According to DFT (PBEsol), SrV2O4 [Cmcm] has a lowest q = 0 optical phonon frequency ν_opt (minus sign if imaginary) of 116.9 cm⁻¹.
According to DFT (PBEsol), In4La3Ge2 [C2/m] has a lowest q = 0 optical phonon frequency ν_opt (minus sign if imaginary) of 41.07 cm⁻¹.
At the PET-OMat-S (machine-learned potential) level, Al4RhRu [Cmmm] shows a lowest q = 0 optical phonon frequency ν_opt (minus sign if imaginary) of 112.8 cm⁻¹.
At the MACE-MPA-0 (machine-learned potential) level, FeAl5V2 [Cmmm] shows a lowest q = 0 optical phonon frequency ν_opt (minus sign if imaginary) of 73.12 cm⁻¹.
According to MACE-MPA-0 (machine-learned potential), Ca3Sc3Ge2TaO14 [P321] has a lowest q = 0 optical phonon frequency ν_opt (minus sign if imaginary) of -71.47 cm⁻¹.
At the hybrid DFT (HSE06) level, CuTi4Al5 [P4/mmm] shows a lowest q = 0 optical phonon frequency ν_opt (minus sign if imaginary) of 86.64 cm⁻¹.
According to DFT (PBEsol), gallium antimonate (GaSbO4) [Pnc2] has a lowest q = 0 optical phonon frequency ν_opt (minus sign if imaginary) of 154.9 cm⁻¹.
At the DFT (PBEsol) level, Co7Rh [Fm-3m] shows a lowest q = 0 optical phonon frequency ν_opt (minus sign if imaginary) of 100.9 cm⁻¹.
According to SevenNet-l3i5 (machine-learned potential), SnCoZn2 [P63/mmc] has a lowest q = 0 optical phonon frequency ν_opt (minus sign if imaginary) of 33.40 cm⁻¹.
According to PET-OMat-S (machine-learned potential), W4NiRhAl6 [P-3m1] has a lowest q = 0 optical phonon frequency ν_opt (minus sign if imaginary) of 72.18 cm⁻¹.
At the SevenNet-l3i5 (machine-learned potential) level, Ti6IrPd [Pm-3] shows a lowest q = 0 optical phonon frequency ν_opt (minus sign if imaginary) of 95.35 cm⁻¹.
At the DFT (PBEsol) level, AlCr5 [C2/m] shows a lowest q = 0 optical phonon frequency ν_opt (minus sign if imaginary) of 194.7 cm⁻¹.
According to MACE-MPA-0 (machine-learned potential), MgAs4O8 [P-1] has a lowest q = 0 optical phonon frequency ν_opt (minus sign if imaginary) of -93.83 cm⁻¹.
At the AM05 level, AlRu2Nb [P4/mmm] shows a lowest q = 0 optical phonon frequency ν_opt (minus sign if imaginary) of 160.4 cm⁻¹.
At the DFT (PBEsol) level, GaVO4 [I41/amd] shows a lowest q = 0 optical phonon frequency ν_opt (minus sign if imaginary) of 108.7 cm⁻¹, a mean clamped-ion dielectric constant of 4.708, an E_onset (α = 10 μm⁻¹) of 3.341 eV, a reflectance at 589 nm of 18.99 %, a refractive index at 589 nm of 2.545 and an extinction coefficient at 589 nm of 0.000.
At the MACE-MPA-0 (machine-learned potential) level, Cu2AgI4 [P-42m] shows a lowest q = 0 optical phonon frequency ν_opt (minus sign if imaginary) of 40.86 cm⁻¹.
According to PBEsol+D3(BJ), BiCaBa [P4/nmm] has a lowest q = 0 optical phonon frequency ν_opt (minus sign if imaginary) of 33.29 cm⁻¹.
According to MACE-MPA-0 (machine-learned potential), Sn2BiScSr2O9 [Cmmm] has a lowest q = 0 optical phonon frequency ν_opt (minus sign if imaginary) of -189.8 cm⁻¹.
At the SevenNet-l3i5+D3(BJ) (machine-learned potential) level, B4NP2As [Pmm2] shows a lowest q = 0 optical phonon frequency ν_opt (minus sign if imaginary) of -120.1 cm⁻¹.
According to SevenNet-0 (machine-learned potential), HfNb2Ba3O9 [P-3m1] has a lowest q = 0 optical phonon frequency ν_opt (minus sign if imaginary) of 86.38 cm⁻¹.
At the SevenNet-0 (machine-learned potential) level, Ga2In2ScN5 [Immm] shows a lowest q = 0 optical phonon frequency ν_opt (minus sign if imaginary) of -240.0 cm⁻¹.
According to DFT (r2SCAN), SnU [R-3m] (+1.6% uniaxial strain along [0001]) (remark: doubtful) has a lowest q = 0 optical phonon frequency ν_opt (minus sign if imaginary) of 51.57 cm⁻¹.
At the SevenNet-l3i5 (machine-learned potential) level, Re3WP6Sb2 [Cm] (remark: doubtful: it relaxed to a cell whose proportions differ from the given one's by over 8%) shows a lowest q = 0 optical phonon frequency ν_opt (minus sign if imaginary) of 51.28 cm⁻¹.
At the DFT-LDA level, AlInMgTe4 [I-4] shows a lowest q = 0 optical phonon frequency ν_opt (minus sign if imaginary) of 53.04 cm⁻¹.
At the PET-MAD-S 1.6 (machine-learned potential) level, AlCdAuTe3 [Cm] shows a lowest q = 0 optical phonon frequency ν_opt (minus sign if imaginary) of 26.25 cm⁻¹.
According to PET-OMat-S (machine-learned potential), Co3GeTe4 [I-42m] has a lowest q = 0 optical phonon frequency ν_opt (minus sign if imaginary) of 30.15 cm⁻¹.
According to DFT (PBEsol), Cd6STe5 [P3m1] has a lowest q = 0 optical phonon frequency ν_opt (minus sign if imaginary) of 20.70 cm⁻¹, an E_onset (α = 10 μm⁻¹) of 2.261 eV, a reflectance at 589 nm of 28.53 %, a refractive index at 589 nm of 3.246, an extinction coefficient at 589 nm of 0.372 and a refractive index at 193 nm of 1.417.
At the PET-OMat-S (machine-learned potential) level, ScAgNiGa [F-43m] shows a lowest q = 0 optical phonon frequency ν_opt (minus sign if imaginary) of 79.57 cm⁻¹.
At the PET-OMat-S (machine-learned potential) level, Lu2Mn2O3Se2 [I4/mmm] (remark: not the ground state) shows a lowest q = 0 optical phonon frequency ν_opt (minus sign if imaginary) of -75.73 cm⁻¹.
At the PET-OMat-S (machine-learned potential) level, Bi5Zr3In [P6/mmm] shows a lowest q = 0 optical phonon frequency ν_opt (minus sign if imaginary) of -76.08 cm⁻¹.
At the hybrid DFT (HSE06) level, Al3Mo2Cu [P4/mmm] shows a lowest q = 0 optical phonon frequency ν_opt (minus sign if imaginary) of 77.48 cm⁻¹.
According to PET-OMat-S+D3(BJ) (machine-learned potential), P4SO6 [P21/c] (at 1 GPa) has a lowest q = 0 optical phonon frequency ν_opt (minus sign if imaginary) of 45.37 cm⁻¹.